Simulation summary

Formula, System, Functional, Remark, Result
silicon-I, "Pt substitutional next to a S substitutional, q = +2", r²SCAN, such values missed their lab check; one k-point can split like atoms by about 0.3 eV; the frozen core may make Si's shifts 10 to 20% too large, initial-state Si 2p binding-energy shift from the perfect crystal (mean over 3 atoms 2.9 Å from the defect's centre) 1.44 eV; initial-state Si 2p binding-energy shift from the perfect crystal (mean over 3 atoms 3.1 Å from the defect's centre) 0.84 eV; initial-state Si 2p binding-energy shift from the perfect crystal (mean over 2 atoms 3.9 Å from the defect's centre) 0.61 eV; initial-state Si 2p binding-energy shift from the perfect crystal (mean over 5 atoms 4.0 Å from the defect's centre) 0.57 eV; initial-state Si 2p binding-energy shift from the perfect crystal (mean over 3 atoms 4.7 Å from the defect's centre) 0.48 eV
bare W(110), "reaction C2H3O2* + H2O → AcOH + OH* at a full inhibitor layer of acetic acid (bound by AcOH → C2H3O2* + ½ H2; 7.4 per nm²), 1.48 nm² cell, gas at 10 Pa", transition-state theory on optB88-vdW//r2SCAN+rVV10, r2SCAN+rVV10 missed its lab check on layers' densities and losses; a higher saddle may lie on the way; an unconfirmed saddle; an upper limit, Arrhenius activation energy of the reaction from the adsorbed state (250 °C) 2.33 eV; log10 of the rate constant of the reaction from the adsorbed state in s⁻¹ (250 °C) -11.1; log10 of the reverse rate constant in s⁻¹ (250 °C) 1.7; log10 of the reaction probability per collision (250 °C) -25.9